rutile SnO₂ (space group P4₂/mnm), Ga-Al pair (Ga_Sn–Al_Sn), charge -1, spin 1/2, about Cs symmetry, nucleus: Sn with 6 O at 2.04 to 2.11 Å, 3.6 Å from the atom with the most spin
functional: DFT-HSE06
remark: the isotropic part lacks core polarization
smallest-magnitude principal value of the ¹¹⁹Sn hyperfine tensor: 12.7 MHz
principal ¹¹⁹Sn hyperfine coupling constant of intermediate magnitude: 14.0 MHz
principal ¹¹⁹Sn hyperfine coupling constant of largest magnitude: 14.4 MHz